## wurtzite-derived Mg2PN3, +1.2% isotropic strain within the (100) plane
HSE06 results
theoretical minimum direct band gap: 5.803 eV
hole effective mass mh* harmonically averaged over directions: 1.114 m₀
strain energy per atom: 2.821 meV per atom
mean biaxial stress (tension positive): 3.656 GPa

## cubic Fe4 Ga3 Si1 [Im-3m, No. 229]
MACE-MPA-0 (machine-learned potential) results
remark: without LO-TO splitting
ω_max(Γ): 315 cm^-1